Simulation summary

## BiCuZrS4 (space group Imma)
HSE06+SOC results
conductivity-to-relaxation-time ratio (undoped, a direction, 600 K): 0.00084 ×10¹⁸ per Ω m s
conductivity-to-relaxation-time ratio (undoped, a direction, 900 K): 0.031 ×10¹⁸ per Ω m s
undoped electrical conductivity over relaxation time along the b axis at 600 K: 0.00086 ×10¹⁸ per Ω m s
undoped electrical conductivity over relaxation time along the b axis at 900 K: 0.029 ×10¹⁸ per Ω m s
intrinsic σ/τ along c at 600 K: 0.00082 ×10¹⁸ per Ω m s
intrinsic σ/τ along c at 900 K: 0.026 ×10¹⁸ per Ω m s